rev-vdW-DF2 gives the formation of Al(N(CH3)2)* and I* from Al(N(CH3)2)I* on the Al-terminated (110) facet of Al3Ta a Al-I distance in the transition state (breaking bond) of 5.52 Å, a magnitude of the transition state's imaginary frequency (rigid slab) of 14 cm-1 and a zero-point correction to the forward barrier of -0.01 eV.

rev-vdW-DF2 gives Al(CH3)3I(ads) → Al(CH3)3(ads) + I(ads) on Al3Sc(111) with mixed Al/Sc termination a Al-I distance in the transition state (breaking bond) of 3.51 Å, a magnitude of the transition state's imaginary frequency (rigid slab) of 36 cm-1, a net Bader charge on the adsorbate in the transition state of -0.77 e and a zero-point correction to the forward barrier of -0.01 eV.